DFT results

Q: What does PBEsol+SOC give for Cs2MoBr5 (space group P4/mmm) (remark: not the ground state)?
A: The computed band gap is 0.00 eV.